an interstitial O atom close to the interface between SiO2 and 4H-SiC(11-20) (interface 2, site 7.4 Å inside 4H-SiC, bonding (1C, 1Si) at 0 and 4Si at -2) was studied in TASK (remark: one site in one model; a metastable level in HSE06; the same calculation in HSE06 missed its lab check), where its Et − Ev (-1/-2), 4H-SiC equals 1.08 eV.